Calculated properties

baddeleyite-type HfO2, Cu–Sn defect pair (Cu_i–Sn_Hf), charge -1, atom: Sn with 6 O at 2.09 to 2.68 Å and 1 Cu at 2.42 Å, part of the defect
functional: r2SCAN meta-GGA
Bader charge of Sn (ground state): 1.61 e

substitutional tin on an tungsten site in a-WSi2, avg. over sites
functional: r2SCAN meta-GGA
remark: a learned potential made the glass
Bader charge of Sn: 0.30 e
Bader volume of Sn: 18.2 Å³
magnetic moment of Sn: 0 μB
distance from Sn to its nearest atom: 2.61 Å